Calculated properties

With r2SCAN+rVV10, we obtain for Sb2S3 (R-3m) a mean Bader basin volume (Sb) of 20.4 Å³ and a mean Bader basin volume (S) of 27.0 Å³.
With r2SCAN meta-GGA, we obtain for Ca1 La1 Pt2 Zn4 (Amm2) a mean Bader basin volume (Ca) of 13.7 Å³, a mean Bader basin volume (La) of 21.8 Å³, a mean Bader basin volume (Pt) of 25.3 Å³ and a mean Bader basin volume (Zn) of 17.5 Å³.
Calculations on Ba6Ga2O (P21/c) with r2SCAN meta-GGA yield a mean Bader basin volume (Ba) of 35.4 Å³, a mean Bader basin volume (Ga) of 54.9 Å³ and a mean Bader basin volume (O) of 17.0 Å³.
With r2SCAN+rVV10, we obtain for SrAgSb (P63/mmc) a mean Bader basin volume (Sr) of 20.1 Å³, a mean Bader basin volume (Ag) of 25.8 Å³ and a mean Bader basin volume (Sb) of 38.2 Å³.
Calculations on Ca1 Se4 Sn1 Sr2 (P2/m) with r2SCAN+rVV10 yield a mean Bader basin volume (Sr) of 19.3 Å³, a mean Bader basin volume (Ca) of 14.3 Å³, a mean Bader basin volume (Sn) of 24.0 Å³ and a mean Bader basin volume (Se) of 37.9 Å³.
With r2SCAN+U+rVV10, we obtain for CsMn2PdBr8 (P-1) a mean Bader basin volume (Cs) of 37.2 Å³, a mean Bader basin volume (Mn) of 14.9 Å³, a mean Bader basin volume (Pd) of 15.5 Å³ and a mean Bader basin volume (Br) of 34.6 Å³.
With r2SCAN meta-GGA, we obtain for Ag3 Sn5 Sr2 (Ibam) a mean Bader basin volume (Sr) of 21.3 Å³, a mean Bader basin volume (Ag) of 24.9 Å³ and a mean Bader basin volume (Sn) of 29.6 Å³.
With r2SCAN meta-GGA, we obtain for Al1 Pd2 Zr1 (R-3m) a mean Bader basin volume (Pd) of 21.7 Å³, a mean Bader basin volume (Zr) of 13.1 Å³ and a mean Bader basin volume (Al) of 10.0 Å³.
With r2SCAN+rVV10, we obtain for Ag1 Ga4 S7 (Pmn21) a mean Bader basin volume (Ag) of 26.4 Å³, a mean Bader basin volume (Ga) of 12.5 Å³ and a mean Bader basin volume (S) of 28.5 Å³.
Calculations on KRuF6 (R-3m) with r2SCAN meta-GGA yield a mean Bader basin volume (K) of 19.2 Å³, a mean Bader basin volume (Ru) of 9.3 Å³ and a mean Bader basin volume (F) of 15.1 Å³.
Calculations on C14H10CdN6O6 (C2/c) with r2SCAN+rVV10 yield a mean Bader basin volume (Cd) of 14.3 Å³, a mean Bader basin volume (C) of 10.1 Å³, a mean Bader basin volume (O) of 15.5 Å³, a mean Bader basin volume (N) of 11.1 Å³ and a mean Bader basin volume (H) of 6.1 Å³.
Calculations on ScMgZr2C (P4/mmm) with r2SCAN meta-GGA yield a mean Bader basin volume (Sc) of 13.1 Å³, a mean Bader basin volume (Mg) of 9.9 Å³, a mean Bader basin volume (Zr) of 27.8 Å³ and a mean Bader basin volume (C) of 18.4 Å³.
Calculations on Ag6 F12 Ta1 (R-3) with r2SCAN meta-GGA yield a mean Bader basin volume (Ag) of 20.0 Å³, a mean Bader basin volume (Ta) of 8.7 Å³ and a mean Bader basin volume (F) of 14.4 Å³.
Calculations on Al1 Mo1 W3 (C2/m) with r2SCAN meta-GGA yield a mean Bader basin volume (W) of 17.8 Å³, a mean Bader basin volume (Mo) of 16.1 Å³ and a mean Bader basin volume (Al) of 8.4 Å³.
With r2SCAN meta-GGA, we obtain for NaLaSiS4 (P21) a mean Bader basin volume (Na) of 10.6 Å³, a mean Bader basin volume (La) of 20.9 Å³, a mean Bader basin volume (Si) of 5.4 Å³ and a mean Bader basin volume (S) of 33.2 Å³.
With r2SCAN+U, we obtain for Cl6 In2 Li1 Ti1 (P-1) a mean Bader basin volume (Li) of 3.8 Å³, a mean Bader basin volume (In) of 29.4 Å³, a mean Bader basin volume (Ti) of 9.5 Å³ and a mean Bader basin volume (Cl) of 28.9 Å³.